Computed values

a-InGaZnO₄ model prepared by cooling at 3 K/ps, O atom (bonded to 2 In and 1 Ga at 1.79 to 2.19 Å), defect-free, quenched sample 7 / r²SCAN (remark: such values missed their lab check; a learned potential made the glass) / ¹⁷O quadrupolar coupling constant C_Q 4.84 MHz / quadrupolar asymmetry parameter ηQ 0.72